DFT results

Crystal & Case & Method & Remark & Result \\
\hline
a-Ta$_2$O$_5$ (4.7 OH/nm²) & N atom (in C6H19N3OTa; bonded to 2 C and Ta; one of 3 alike) of the adsorbed product of the step O-Ta(NMe2)4* + H2O → O-Ta(NMe2)3(OH)* + HNMe2 (earlier: Ta(NMe2)5 binds at O-H and loses NMe2 as HNMe2), adsorbate coverage of 0.79 per nm² & r2SCAN+rVV10 & one small patch, and a learned potential made the glass; the surface is metastable, as it has a lower form; the product may have lower forms & N–C bond length 1.45 angstrom; N–Ta bond length 1.99 angstrom; height along the surface normal, measured from the adsorbate-free slab's topmost heavy atom 2.0 angstrom \\
clean AlN(10$\bar{1}$0) slab & N atom (bonded to 2 C and Si, and to Al of the surface) of intact adsorbed SiH3(NiPr2), adsorbate coverage of 1.08 per nm² & r2SCAN+rVV10 & at best metastable, as a reacted form is lower & N–C bond length 1.53 angstrom; N–Si bond length 1.79 angstrom; N–Al(surf) bond length 2.21 angstrom; height along the surface normal, measured from the adsorbate-free slab's topmost heavy atom 2.2 angstrom \\
(0001) face of beta-Si$_3$N$_4$ bearing 6.0 OH and 6.0 NH species per square nanometre & N atom (in C8H25N4Zr; bonded to 2 C and Zr; accepting an H bond from O; one of 3 alike) of reacted Zr(NMe2)4 (turned into C8H25N4Zr (with H from the slab, on O)), adsorbate coverage of 0.67 per nm² & r2SCAN+rVV10 & the surface is metastable, as it has a lower form; other products may be lower & N–C bond length 1.46 angstrom; N–Zr bond length 2.14 angstrom; acceptor···H separation in the H bond accepted from O–H 1.81 angstrom; height along the surface normal, measured from the adsorbate-free slab's topmost heavy atom 1.9 angstrom \\